Simulation summary

At the r2SCAN meta-GGA level, AlGaZnTa (I-4m2) shows a formation energy from the elements of -0.17 eV per atom.

According to MS0, Ga4NP2As (I-42m) has a cell volume per atom of 18.2 Å³/atom.